Computed values

When Rb2Cu2Mn2Te3S (space group No. 5) is calculated with r²SCAN (remark: not the ground state), the maximum spin magnetic moment on a single atom is 4.298 μB and the mixing energy relative to RbCuMnTe2 and RbCuMnS2 in the I-4m2 structure is 16.09 meV per atom.
We ran HISS on the YAgSe2 (11-20) surface (space group No. 164) (4.0 Å slab) (remark: doubtful: it includes the strain energy of another functional's geometry) and found that its surface energy γ is 0.42 J/m^2.
When the (001) surface of WPd4 (space group I4/m) (9.6 Å film) is calculated with MS1 (remark: doubtful: it includes the strain energy of another functional's geometry), the surface energy γ is 2.33 J/m^2.
When an antimony atom occupying a silicon lattice site in stannite-type Cu2HgSiTe4 (1/5 substitution) is calculated with PBEsol+D3 (remark: doubtful: it includes the strain energy of another functional's geometry), the substitutional energy is 0.77 eV.
When a thin film exposing the (10-10) face of Sr6RhSb2 (around 8 Å in thickness, indices relative to the ordered structure's axes, outermost Sr exchanged for Ca) is calculated with GGA-PBEsol, the density of states within about 0.2 eV of the Fermi energy is 0.531 states/eV per atom.
We ran HSE on Mo substituting for Nb (3-fold site) in HfNb2WC3 (space group R3m) (1 in 14) and found that its density of states within about 0.4 eV of the Fermi energy is 0.207 states/eV per atom.
We ran HISS+SOC on a thin film exposing the (001) face of LiInF3 (around 13 Å in thickness, indices relative to the ordered structure's axes, outermost In exchanged for Ga) and found that its computed band gap is 0.00 eV.
We ran r²SCAN on Sr8Te3Se3 (space group No. 12) and found that its ΔHf is -1.83 eV per atom.
We ran SCAN+rVV10 on MgHg2ZnSe4 (space group No. 121) and found that its directionally averaged hole effective mass (harmonic mean) is 0.162 mₑ and its mixing energy relative to Hg3ZnSe4 and Mg3ZnSe4 in the I-42m structure is 7.387 meV per atom.
When CaF2 (space group No. 62) is calculated with SCAN (remark: doubtful: it includes the strain energy of another functional's geometry), the ΔHf is -4.24 eV per atom. When CaF2 (Fm-3m) is measured, the formation enthalpy is -1226 kJ/mol, or -4.236 eV/atom (298.15 K).
When the C14 TiZn2 (10-10) surface (13.0 Å slab) is calculated with GGA-PBEsol, the E_vac − EF is 4.06 eV.
When an antimony atom occupying a tantalum lattice site in TaSi2 (space group No. 153) (1/9 substitution) is calculated with GGA-PBEsol, the density of states within about 0.4 eV of the Fermi energy is 0.315 states/eV per atom.
When a neutral cobalt-on-uranium antisite defect in UCoAs2 (space group No. 129) (32-site supercell) is calculated with GGA-PBEsol (remark: doubtful), the density of states within about 0.4 eV of the Fermi energy is 1.423 states/eV per atom, the spin polarization near the Fermi level is 13.50 %, the total magnetic moment per cell is 8.596 μB and the maximum spin magnetic moment on a single atom is 1.304 μB.
We ran HSE on Sn substituting for As (next to 1 Al, 1 Ga and 2 In) in InGaAlAs3 (space group C2) (1 in 18) and found that its substitutional energy is 2.11 eV.
We ran PET-OMat-S (machine-learned potential) on a neutral yttrium-on-iron antisite defect (site 2 of 2) in YFe6Ga6 (space group No. 71) (26-atom supercell, elemental reference states) and found that its defect formation energy is 2.35 eV.
We ran DFT-LDA on a sodium atom occupying a lead lattice site (site 4 of 4) in Pb7STe6 (space group No. 12) (1/21 substitution) (remark: doubtful: it includes the strain energy of another functional's geometry) and found that its substitutional energy is -0.46 eV.